Simulation summary

PET-OMat-S (machine-learned potential) gives a neutral Br vacancy in KIBr2 (space group R-3m) (28-atom cell, from the pure elements) a defect formation enthalpy ΔH_f of 1.56 eV. GGA-PBEsol gives Ga substituting for Si (next to 1 Hf, 5 Si, 1 Ta and 3 V) in HfTaVSi6 (space group P2) (1 in 24) a ΔE_sub of 0.55 eV. r2SCANh gives an In-for-Al substitution (In_Al) (site 2 of 3) in aluminum tetraoxycarbide (space group No. 36) (on 1 of 24 sublattice sites) a calculated largest energy gap near the Fermi level of 4.753 eV and a calculated occupied-unoccupied gap of 4.753 eV. GGA-PBEsol gives Co2VSi2 (space group I4/mmm) an average DOS within approximately ±0.4 eV of the Fermi level of 0.855 states/eV per atom. PET-OMat-S (machine-learned potential) gives CaCo2As2 (space group I4/mmm) an atomic volume of 16.5 Å³/atom. mBEEF predicts that Li substituting for V in D022 VAl3 (space group I4/mmm) (1 in 9) has a ΔE_sub of 1.37 eV. HSE03 predicts that Cr23C6 (space group Fm-3m) has an average DOS within approximately ±0.4 eV of the Fermi level of 0.582 states/eV per atom. GGA-PBEsol predicts that the (110) facet of FeCo2Ni intermetallic (space group No. 99) (3.5 Å thick film) has an average DOS within approximately ±0.2 eV of the Fermi level of 1.415 states/eV per atom, a spin polarization near E_F of -70.52 % and a largest local magnetic moment (spin contribution) of 2.906 μ_B.